* tetragonal Ca1 Co1 P2 Rh1 (space group I-4m2, no. 119): HSE06 density of states within about 0.4 eV of the Fermi level 0.319 states/eV per atom, spin polarisation near the Fermi level 16.51 %, largest spin moment on one atom 1.502 μB
* tetragonal Ir1 Rh2 (space group I4_1/amd, no. 141): r2SCAN energy of formation -0.01 eV per atom
* tetragonal Au18 Hf1 Mn2 Ta3 (space group I4mm, no. 107): PET-OMat-S (machine-learned potential) volume 18.0 Å³ per atom
* orthorhombic Na2 O4 Pd3 (space group Immm, no. 71), point defect Ga_Pd (site 2 of 2), 1 in 12: PBEsol+DMFT largest lasting moment of a d shell in the paramagnet 0.314 μB, largest instantaneous moment of a d shell 0.903 μB
* Cd2Zn4S2TeSe3 (space group C2): r2SCAN+SOC computed band gap 0.53 eV
* hexagonal C5 Mo1 W4 (space group P-6m2, no. 187): optB88-vdW density of states within about 0.4 eV of the Fermi level 0.188 states/eV per atom, shear modulus (Hill average) 266.6 GPa, Young's modulus (Hill average) 646.8 GPa, elastic constant C11 670.4 GPa, elastic constant C12 222.8 GPa, elastic constant C13 174.5 GPa
* Mg3Y2Cu (space group R-3m), Sc substituting for Y, 1 in 8: SG4 density of states within about 0.4 eV of the Fermi level 0.974 states/eV per atom
* orthorhombic Cd1 Mg1 Se3 Zn1 (space group Imm2, no. 44): PBEsol energy of formation -0.80 eV per atom
* monoclinic Ir6 Mn1 Ti5 (space group P2/m, no. 10): HSE06 (remark: not the ground state; doubtful: it includes the strain energy of another functional's geometry) energy of formation -0.97 eV per atom
* cubic Ag1 Pd2 Sn1(110) (space group Fm-3m, no. 225), 4.5 Å film: HSE06 work function 4.46 eV
* rhombohedral Ba2 Cu1 Zn1 (space group R3m, no. 160): MVS computed band gap 0.00 eV
* triclinic C3 Hf2 Zr2 (space group P-1, no. 2), point defect V_C× (next to 4 Hf and 2 Zr), 28-atom cell, from the pure elements: HSE06 (remark: doubtful: it includes the strain energy of another functional's geometry) defect formation energy 1.99 eV
* orthorhombic Hf1 S4 Sr2(100) (space group Pbam, no. 55), 18.2 Å film: optPBE-vdW ionization potential 5.36 eV
* monoclinic Al1 Ta8 (space group C2/m, no. 12): PBEsol volume 17.5 Å³ per atom
* monoclinic C1 Ge11 (space group C2, no. 5), point defect Ge_i×, 24-atom cell, Ge-rich: PET-OMAD-S (machine-learned potential) defect formation energy 1.20 eV
* trigonal Al3 As3 In1 P1 (space group P3m1, no. 156), point defect H_i×, 48-atom cell: HISS computed widest gap near the Fermi level 0.851 eV, computed gap between filled and empty levels 0.815 eV, net spin moment of the cell 1 μB, largest spin moment on one atom 0.080 μB
* rhombohedral Au1 Bi2 Sb1(10-10) (space group R-3m, no. 166), 3.7 Å film: PBEsol computed band gap 0.00 eV
* ScInN2 (space group P1), neutral Cu interstitial, 24-atom cell, from the pure elements: PBEsol (remark: doubtful: it relaxed to a cell whose proportions differ from the given one's by over 8%) defect formation energy 2.88 eV
* Ta3Nb3Mo2 (space group R-3m): HSE06 density of states within about 0.4 eV of the Fermi level 0.940 states/eV per atom, highest zone-centre vibration of the computed cell 227.0 cm⁻¹, energy of mixing from Ta3Mo5 and Ta3Nb5 in the Im-3m structure 33.30 meV/atom
* NbFeNi2 (space group I4/mmm), (100) surface, 7.2 Å film: PBEsol+DMFT largest lasting moment of a d shell in the paramagnet 2.544 μB, largest instantaneous moment of a d shell 2.743 μB
* fct CoPt: PBEsol+DMFT largest lasting moment of a d shell in the paramagnet 1.415 μB, largest instantaneous moment of a d shell 1.851 μB
* monoclinic Hf1 Se3 (space group P2_1/m, no. 11), 2D sheet, 1 layer: LDA computed smallest direct gap 0.537 eV
* petedunnite (CaZnSi2O6) (space group C2/c, no. 15), point defect B_Si, 1 in 8: r2SCAN net spin moment of the cell 1 μB, largest spin moment on one atom 0.482 μB
* orthorhombic Pd2 S3 (space group Pmmn, no. 59), point defect V_Pd×, 30-atom cell: r2SCAN+D3(BJ) mean outward shift of the defect site's first shell of neighbours 0.060 Å, largest shift of a host atom 0.144 Å
* orthorhombic Ge2 Si1 (space group C222_1, no. 20), point defect Al_Ge (site 2 of 3), 1 in 32: HSE06 computed widest gap near the Fermi level 1.130 eV, computed gap between filled and empty levels 0.000 eV
* rhombohedral Al1 In2 N4 Sc1 (space group R-3m, no. 166), point defect Al_In×, 32-atom cell, from the pure elements: vdW-DF (remark: doubtful: it includes the strain energy of another functional's geometry) defect formation energy -3.19 eV
* orthorhombic Au3 Ga1 Sr2 (space group Pmm2, no. 25), point defect Al_Ga, 1 in 4: r2SCAN density of states within about 0.4 eV of the Fermi level 0.501 states/eV per atom
* V3S4 (space group P63/m), Bi substituting for V, 1 in 12: rMS-RPBEl (remark: doubtful: it includes the strain energy of another functional's geometry) substitution energy 4.59 eV
* orthorhombic Al2 B3 Ga3 P8 (space group P222, no. 16), point defect Sn_Ga (site 2 of 2), 1 in 6: r2SCAN+D3(BJ) (remark: doubtful: it includes the strain energy of another functional's geometry) substitution energy 2.05 eV
* orthorhombic Hf1 Ni2 Si2 Ti1(100) (space group Pmn2_1, no. 31), 7.4 Å film: TM density of states within about 0.2 eV of the Fermi level 0.903 states/eV per atom
* cubic Mo15 Ta1 (space group Pm-3m, no. 221), point defect Ta_Mo× (site 1 of 4), 32-atom cell, Ta-rich: r2SCAN+SOC defect formation energy -0.60 eV
* cubic Ga3 Y1(111) (space group Pm-3m, no. 221), 14.6 Å film: WC (remark: doubtful: it includes the strain energy of another functional's geometry) surface energy 1.02 J/m²